Within DFT-LDA, a Mg dopant on a Mn site (Mg_{Mn}) (site 2 of 2) in Ca1 Mn2 O6 Sn1 (#146) (1 out of 8) is found to have a total magnetization of the cell of 27 μB and a highest spin magnetic moment among all atomic sites of 4.588 μB.